DFT results

[DFT (r2SCAN)] antiperovskite Y3TlC: modulus of rigidity (Hill average) = 70.57 GPa, aggregate Young's modulus Y (VRH) = 165.1 GPa, C11 = 184.8 GPa, C12 = 32.56 GPa, C44 = 67.09 GPa, ν_H = 0.170
[MS1] B2S2O9 [C2], 3 GPa: m_h* (harmonic average over directions) = 2.461 m_0